Simulation summary

compound	symmetry	case	theory	result
monoclinic ZrO2	P21/c	N on O's site next to Ti on Zr's site, charge +4, at a 3-fold site of O, C1 symmetry, atom: the defect's N, with 2 O and 2 Zr as neighbours	r2SCAN	on-site IFC along the stiffest principal axis (rest of the lattice fixed) 44.7 eV/Å²; self-force constant along the middle principal axis with the rest of the lattice frozen 28.1 eV/Å²; lowest eigenvalue of the single-atom Hessian (all other atoms frozen) 5.01 eV/Å²
hexagonal La2O3	-	H-Sr pair (H_{i}–Sr_{La}), charge 0, C1 symmetry, atom: the defect's H, with 1 O, 1 Sr and 2 La as neighbours	r2SCAN	on-site IFC along the stiffest principal axis (rest of the lattice fixed) 43.0 eV/Å²; self-force constant along the middle principal axis with the rest of the lattice frozen 4.67 eV/Å²; lowest eigenvalue of the single-atom Hessian (all other atoms frozen) 1.05 eV/Å²; ΔZPE (H − D, harmonic approximation) 89 meV